Simulation summary

TaW7 (space group Im-3m) was studied in DFT-r2SCAN (remark: without LO-TO splitting), where its highest phonon wavenumber at q = 0 (without LO–TO splitting) equals 228 cm^-1.
Within r²SCAN+rVV10, K4CuAgAs2 (space group C2/m) (remark: without LO-TO splitting) is found to have a highest phonon wavenumber at q = 0 (without LO–TO splitting) of 268 cm^-1.
2H-CrS2 was studied in r²SCAN+rVV10 (remark: without LO-TO splitting), where its highest phonon wavenumber at q = 0 (without LO–TO splitting) equals 464 cm^-1.
Within DFT-r2SCAN, AgPdF6 (space group P-1) (remark: without LO-TO splitting) is found to have a highest phonon wavenumber at q = 0 (without LO–TO splitting) of 622 cm^-1.
Within DFT-r2SCAN, ordered Cd0.5Zn0.5S (space group P3m1) (remark: without LO-TO splitting) is found to have a highest phonon wavenumber at q = 0 (without LO–TO splitting) of 326 cm^-1.
Within r²SCAN+U, CoMnSc2O6 (space group P2_1/c) (remark: without LO-TO splitting) is found to have a highest phonon wavenumber at q = 0 (without LO–TO splitting) of 664 cm^-1.
Within r²SCAN+rVV10, rocksalt SrPo (remark: without LO-TO splitting) is found to have a highest phonon wavenumber at q = 0 (without LO–TO splitting) of 108 cm^-1.
KCd4As3 (space group R-3m) was studied in r²SCAN+rVV10 (remark: without LO-TO splitting), where its highest phonon wavenumber at q = 0 (without LO–TO splitting) equals 195 cm^-1.